DFT results

r2SCAN+SOC run on Sc4PtAu2Zn(11-20) surface (#166), 4.7-Å-thick slab (remark: doubtful: it includes the strain energy of another functional's geometry) finished: surface formation energy = 1.26 J/m^2
N12 run on Zr4FeGa (P4/mcc), (110) surface, 4.6 Å film (remark: doubtful: it includes the strain energy of another functional's geometry) finished: surface formation energy = 1.88 J/m^2
hybrid DFT (HSE06) run on Sc6Sn2Si(10-10) surface (#189), 13.3-Å-thick slab (remark: doubtful: it includes the strain energy of another functional's geometry) finished: surface formation energy = 1.39 J/m^2
N12-SX run on Hg3SSe2 (Cmc21), (100) surface, 19.2 Å film (remark: doubtful: it includes the strain energy of another functional's geometry) finished: surface formation energy = 0.07 J/m^2